r²SCAN predicts that the calcium indium gallium oxide CaInGaO4 (space group P4_122) has a density of 5.43 g/cm³, an energy above the convex hull of competing phases of 96 meV/atom and an E_coh per atom of 4.94 eV atom⁻¹.

r²SCAN gives the (0001) surface of Hf4Hg3PbN2 (space group P-3m1) a specific surface energy of 0.52 J m-2.

r²SCAN predicts that a (103) slab of lithium iridium oxide LiIr3O6 (space group Pnnm) has a workfunction of 4.80 eV.

r2SCAN+rVV10 predicts that CsTa4Ni20Cu4Te4 (space group P4/mmm) has a heat of formation of -0.24 eV atom⁻¹.

HSE gives the cesium bismuth sulfide Cs3BiS4 (space group Pnma) a calculated band gap of 2.28 eV.

r2SCAN+rVV10 predicts that Sr4Mg2Sb2S3 (space group P-3m1) has a net magnetic moment μ of 0.00 μB/atom.

r2SCAN+D4 predicts that GeSiSe3(100) surface (space group P2_1/c) has a specific surface energy of 0.15 J m-2.

r²SCAN predicts that intermetallic Ca2PaRu2 (space group I4/mmm) has a heat of formation of -0.28 eV atom⁻¹.

r2SCAN+U predicts that the strontium calcium chromium fluoride SrCaCrF7 (space group Pnma) (remark: the magnetic order is undecided) has a largest atomic magnetic moment of 2.38 μ_B, a saturation magnetisation μ_0M_s of 0.25 T and an energy advantage of parallel spin alignment over the best alternative arrangement of 0.0 meV per magnetic atom.

r²SCAN gives the (118) surface of AcNi2As2 (space group I4/mmm) (no spin) a specific surface energy of 0.90 J m-2.

r²SCAN predicts that Be2GeSiN4 (space group Pmn2_1) has a heat of formation of -1.07 eV atom⁻¹.

r2SCAN+D4 gives HfZr2Se6 (space group P-3m1) a bulk modulus K of 31 GPa.

r2SCAN+rVV10 predicts that the (10-12) surface of InGaSe3 (space group P31c) has a specific surface energy of 0.52 J m-2.

r2SCAN+rVV10 predicts that intermetallic Cs3Ag14Cd10 (space group P-3) has a density of 6.78 g/cm³, an energy above the convex hull of competing phases of 31 meV/atom, an E_coh per atom of 2.25 eV atom⁻¹ and a DOS at the Fermi level of 0.31 per eV per atom.

r²SCAN gives intermetallic Ni2ZnGa(110) surface (space group Fm-3m) (remark: on (110), nearest to Ni) a dissociative adsorption barrier of gas-phase H2 (r2SCAN) of 0.14 eV.

r²SCAN predicts that CoSbS3 (space group R-3) has a calculated band gap of 0.52 eV.

r²SCAN gives Ti4GaC3 MAX phase a shear modulus of elasticity of 149 GPa and a Young's modulus E of 353 GPa.

r2SCAN+rVV10 predicts that Na2LiBa4AgTe4F4(110) surface (space group P222) has a specific surface energy of 0.69 J m-2.

r2SCAN+U gives V3O5 (space group P2/c) a shear modulus of elasticity of 94 GPa and a Young's modulus E of 245 GPa.

r²SCAN predicts that filled β-Mn-type Mo3Re2C has a density of 13.59 g/cm³, an energy above the convex hull of competing phases of 82 meV/atom, an E_coh per atom of 6.59 eV atom⁻¹ and a DOS at the Fermi level of 0.80 per eV per atom.

the study of a defect in HSE06 (with r2SCAN's lattice and size correction) predicts that interstitial H in Li2HgSiO4 (space group Pc) has a formation energy of interstitial H⁺ at the valence band maximum (HSE06, relative to H2 gas) of -1.85 eV.

the study of doping limits (r2SCAN, against HSE06's band edges) predicts that chalcopyrite cadmium silicon diarsenide has a p-type pinning energy relative to the VBM of -0.34 eV and an upper limit of the Fermi level under n-type doping, measured down from the CBM of 0.03 eV.

r²SCAN predicts that the iron rhodium silicide FeRhSi2 (space group P2_1) has an atomic volume of 12.1 Å^3/atom.

r²SCAN gives Mg3Be8Al6GeSiN16 (space group P3m1) (remark: or more) a hole effective mass in the heaviest direction of 50 m_e.